Computed values

According to r2SCAN, LaMg3Ni2 (space group No. 12) has a heat of formation of -0.11 eV per atom.

At the r2SCAN+rVV10 level, CsCl3 (space group No. 62) shows a heat of formation of -1.33 eV per atom.

At the r2SCAN+rVV10 level, Tl2CeUS4 (space group P2/m) shows a heat of formation of -1.50 eV per atom.

According to r2SCAN, Sc4BCl5 (space group No. 12) has a heat of formation of -1.90 eV per atom.

According to r2SCAN, MgFe2Pt9 (space group No. 123) has a heat of formation of -0.41 eV per atom.

At the r2SCAN level, CaPdF5 (space group No. 71) shows a heat of formation of -2.61 eV per atom.

At the r2SCAN level, Sc4CoSn (space group No. 15) shows a heat of formation of -0.39 eV per atom.

At the r2SCAN level, LiSrRuF6 (space group No. 149) shows a heat of formation of -2.94 eV per atom.